Simulation summary

crystal  space group  method  result  experiment
GdPd3Te4  Pm-3n  DFT (r2SCAN)  maximum atomic magnetic moment μ_max 7.03 μ_B; spontaneous magnetization 0.00 T; abs((N_↑ − N_↓)/(N_↑ + N_↓)) at E_F 0.0 %; energy of the lowest non-ferromagnetic order relative to the ferromagnetic state -4 meV per magnetic atom  -
LiNiB  P21/c  DFT (r2SCAN)  mean atomic volume 10 Å^3/atom  -
tetragonal Li₃Fe₅S₈  I4̄, #82  r2SCAN+rVV10  formation energy from the elements -0.8 eV atom⁻¹  -
monoclinic Hg₂B₂O₅  C2/c, #15  r2SCAN+rVV10  mean atomic volume 14 Å^3/atom  -
orthorhombic NaVO₃ (sodium trioxovanadate(V))  Cmcm, #63  r2SCAN+U  density 2.77 g/cm³; ΔE vs. competing phases 11 meV per atom  NaVO3 (β, metamunirite, Pnma): density 2.92 g/cm³ (calculated from unit cell, X-ray)
monoclinic W₃TeSe₂S₃  Cm, #8  r2SCAN+rVV10  density 8.36 g/cm³; ΔE vs. competing phases 18 meV per atom; cohesive energy of the solid 5.37 eV atom⁻¹  -
orthorhombic Sb₂SeS₂  Pnma, #62  a fit to the RPA's screening (on r2SCAN's bands)  range-separation parameter 1.22 Å⁻¹  -
GdBi3O4Cl4  Pmm2  r2SCAN+D3  net magnetization 0.0 Bohr magnetons per atom  -